DFT results

CaZn$_{2}$Al$_{2}$ in No. 139, averaged over orientations, single crystal with fully diffuse surfaces | r2SCAN + a Boltzmann size-effect model (remark: not checked against measurements; its bulk resistivity comes from a calculation that missed its lab check) | square-wire resistivity at 295 K (5 nm wide) 32.1 μΩ cm | square-wire resistivity at 295 K (10 nm wide) 20.3 μΩ cm | square-wire resistivity at 295 K (20 nm wide) 14.3 μΩ cm | square-wire resistivity at 295 K (50 nm wide) 10.8 μΩ cm
LiPt$_{7}$ in No. 225, averaged over orientations, single crystal with fully diffuse surfaces | r2SCAN + a Boltzmann size-effect model (remark: not checked against measurements; its bulk resistivity comes from a calculation that missed its lab check) | square-wire resistivity at 295 K (5 nm wide) 22.4 μΩ cm | square-wire resistivity at 295 K (10 nm wide) 16.6 μΩ cm | square-wire resistivity at 295 K (20 nm wide) 13.7 μΩ cm | square-wire resistivity at 295 K (50 nm wide) 12.1 μΩ cm
phi-AgIn2 in I4/mcm, (100) top surface, current in that plane and perpendicular to [001], single crystal with fully diffuse surfaces | r2SCAN + a Boltzmann size-effect model (remark: not checked against measurements; its bulk resistivity comes from a calculation that missed its lab check) | square-wire resistivity at 295 K (5 nm wide) 35.1 μΩ cm | square-wire resistivity at 295 K (10 nm wide) 23.5 μΩ cm | square-wire resistivity at 295 K (20 nm wide) 17.8 μΩ cm
scandium digermanide in No. 63, (111) top surface, current in that plane and perpendicular to [10-1], single crystal with fully diffuse surfaces | r2SCAN + a Boltzmann size-effect model (remark: not checked against measurements; its bulk resistivity comes from a calculation that missed its lab check) | square-wire resistivity at 295 K (5 nm wide) 74.3 μΩ cm | square-wire resistivity at 295 K (10 nm wide) 51.9 μΩ cm | square-wire resistivity at 295 K (20 nm wide) 40.8 μΩ cm
orthorhombic ScRuSi, (101) top surface, current in that plane and perpendicular to [010], single crystal with fully diffuse surfaces | r2SCAN + a Boltzmann size-effect model (remark: not checked against measurements; its bulk resistivity comes from a calculation that missed its lab check) | square-wire resistivity at 295 K (5 nm wide) 141 μΩ cm | square-wire resistivity at 295 K (10 nm wide) 119 μΩ cm | square-wire resistivity at 295 K (20 nm wide) 109 μΩ cm
B2 PdCu in Pm-3m, (111) top surface, current in that plane and perpendicular to [10-1], single crystal with fully diffuse surfaces | r2SCAN + a Boltzmann size-effect model (remark: not checked against measurements; its bulk resistivity comes from a calculation that missed its lab check) | square-wire resistivity at 295 K (5 nm wide) 21.5 μΩ cm | square-wire resistivity at 295 K (10 nm wide) 12.8 μΩ cm | square-wire resistivity at 295 K (20 nm wide) 8.32 μΩ cm
CaNi2P2 in I4/mmm, averaged over orientations, single crystal with fully diffuse surfaces | RPBE + a Boltzmann size-effect model (remark: not checked against measurements; its bulk resistivity comes from a calculation that missed its lab check) | square-wire resistivity at 295 K (5 nm wide) 42.6 μΩ cm | square-wire resistivity at 295 K (10 nm wide) 29.4 μΩ cm | square-wire resistivity at 295 K (20 nm wide) 22.6 μΩ cm | square-wire resistivity at 295 K (50 nm wide) 18.6 μΩ cm
Al$_{2}$CuMg in No. 63, (001) top surface, current in that plane and perpendicular to [100], single crystal with fully diffuse surfaces | r2SCAN + a Boltzmann size-effect model (remark: not checked against measurements; its bulk resistivity comes from a calculation that missed its lab check) | square-wire resistivity at 295 K (5 nm wide) 35.5 μΩ cm | square-wire resistivity at 295 K (10 nm wide) 22.8 μΩ cm | square-wire resistivity at 295 K (20 nm wide) 15.8 μΩ cm
YRh$_{2}$Si$_{2}$ in No. 139, (101) top surface, current along [010], single crystal with fully diffuse surfaces | r2SCAN + a Boltzmann size-effect model (remark: not checked against measurements; its bulk resistivity comes from a calculation that missed its lab check) | square-wire resistivity at 295 K (5 nm wide) 70.5 μΩ cm | square-wire resistivity at 295 K (10 nm wide) 48.4 μΩ cm | square-wire resistivity at 295 K (20 nm wide) 36.7 μΩ cm
L10 TiGa, (101) top surface, current along [010], single crystal with fully diffuse surfaces | r2SCAN + a Boltzmann size-effect model (remark: not checked against measurements; its bulk resistivity comes from a calculation that missed its lab check) | square-wire resistivity at 295 K (5 nm wide) 21.4 μΩ cm | square-wire resistivity at 295 K (10 nm wide) 16.7 μΩ cm | square-wire resistivity at 295 K (20 nm wide) 14.3 μΩ cm
ScCu2Si2 in I4/mmm, averaged over orientations, single crystal with fully diffuse surfaces | RPBE + a Boltzmann size-effect model (remark: not checked against measurements; its bulk resistivity comes from a calculation that missed its lab check) | square-wire resistivity at 295 K (5 nm wide) 47.1 μΩ cm | square-wire resistivity at 295 K (10 nm wide) 29.0 μΩ cm | square-wire resistivity at 295 K (20 nm wide) 19.7 μΩ cm | square-wire resistivity at 295 K (50 nm wide) 14.2 μΩ cm
Li$_{2}$AuGa in No. 216, averaged over orientations, single crystal with fully diffuse surfaces | RPBE + a Boltzmann size-effect model (remark: not checked against measurements; its bulk resistivity comes from a calculation that missed its lab check) | square-wire resistivity at 295 K (5 nm wide) 28.9 μΩ cm | square-wire resistivity at 295 K (10 nm wide) 19.6 μΩ cm | square-wire resistivity at 295 K (20 nm wide) 15.0 μΩ cm | square-wire resistivity at 295 K (50 nm wide) 12.3 μΩ cm